Calculated properties

With r2SCAN, we obtain for Ca3NiGa3Si2 (space group P-62m) a wavelength of the reflectance dip of 720 nm and a dip reflectivity R_dip of 51 %. With r2SCAN, we obtain for Sr1 Zn3 (space group Pmmn) a wavelength of the reflectance dip of 410 nm and a dip reflectivity R_dip of 43 %. With r2SCAN, we obtain for SrBi2F11 (space group Ibam) a wavelength of the reflectance dip of 720 nm and a dip reflectivity R_dip of 2 %. Calculations on Ag3 Ca2 La1 (space group P4/mmm) with r2SCAN yield a wavelength of the reflectance dip of 600 nm and a dip reflectivity R_dip of 53 %. With r²SCAN+U, we obtain for Ba2ZnFeO6 (space group Fm-3m) a wavelength of the reflectance dip of 460 nm and a dip reflectivity R_dip of 18 %. With r2SCAN, we obtain for Ag1 Cu1 La1 Y1 (space group P4mm) a wavelength of the reflectance dip of 520 nm and a dip reflectivity R_dip of 42 %. With r2SCAN, we obtain for As1 Ho1 Se1 (space group Pnma) a wavelength of the reflectance dip of 420 nm and a dip reflectivity R_dip of 30 %. Calculations on Ba2 La1 Rh1 (space group R3m) with r2SCAN yield a wavelength of the reflectance dip of 480 nm and a dip reflectivity R_dip of 42 %. With r2SCAN, we obtain for Pd3PtAl4 (space group R3) a wavelength of the reflectance dip of 510 nm and a dip reflectivity R_dip of 39 %. Calculations on YCuSi (space group I41md) with r2SCAN yield a wavelength of the reflectance dip of 440 nm and a dip reflectivity R_dip of 24 %. Calculations on Cu1 Zn5 Zr6 (space group Immm) with r2SCAN yield a wavelength of the reflectance dip of 450 nm and a dip reflectivity R_dip of 50 %. With r2SCAN, we obtain for HfZrS (space group P3m1) a wavelength of the reflectance dip of 440 nm and a dip reflectivity R_dip of 44 %. With r2SCAN, we obtain for Ca2Zn3Ge (space group Fmmm) a wavelength of the reflectance dip of 720 nm and a dip reflectivity R_dip of 58 %. With r²SCAN+rVV10, we obtain for Ba2Ag4SnSb3 (space group P-4m2) a wavelength of the reflectance dip of 630 nm and a dip reflectivity R_dip of 34 %. With r2SCAN, we obtain for Ac1 Al2 Sc1 Zn2 (space group P-3m1) a wavelength of the reflectance dip of 740 nm and a dip reflectivity R_dip of 50 %. Calculations on Mg4 Pt1 Sn3 (space group P4/mmm) with r2SCAN yield a wavelength of the reflectance dip of 410 nm and a dip reflectivity R_dip of 58 %.